Simulation summary

Y5IrTe4 [I4/mmm], 193Ir Mössbauer spectroscopy / r2SCAN+rVV10 / δIS (Ir, rel. to Ir metal) 3.12 mm/s
SrHgNpI6 [P312] / r2SCAN+rVV10 shifted to the HSE06 gap / refractive index extrapolated to infinite wavelength 2.65 / ε_inf 7.02 / 589 nm refractive index 2.31 / long-wavelength birefringence 0.008 / optical anisotropy Δn (589 nm) 0.008 / direct absorption edge (α = 1 μm⁻¹) 0.70 eV
YIr2Ge2 [I4/mmm] / r2SCAN meta-GGA / Y 4d projected DOS at the Fermi level (states/eV per Y atom) 0.52 / Ir 5d projected DOS at the Fermi level (states/eV per Ir atom) 0.31 / Ge 4s projected DOS at the Fermi level (states/eV per Ge atom) 0.023 / Ge 4p projected DOS at the Fermi level (states/eV per Ge atom) 0.17
Li2CuInF8 [Cmmm] / r2SCAN meta-GGA / net magnetization 0.00 μB/atom
RbC3O3N7 [Pca21] / r2SCAN meta-GGA / occupation n_2p per N atom 3.1 / nitrogen 2p band centre (filled states only, valence band top at zero) -3.59 eV
Na3US4 [Cmmm] / r2SCAN shifted to the HSE06 gap / refractive index extrapolated to infinite wavelength 2.20 / ε_inf 4.83 / 589 nm refractive index 2.33 / long-wavelength birefringence 0.270 / optical anisotropy Δn (589 nm) 0.336 / direct absorption edge (α = 1 μm⁻¹) 2.80 eV
La6NiTe2 [P-62m] / r2SCAN+rVV10 / avg. Bader charge (La) 0.78 e / avg. Bader charge (Ni) -1.63 e / avg. Bader charge (Te) -1.52 e
parkerite-type Ni3Bi2S2 / r2SCAN meta-GGA / incompressibility 67 GPa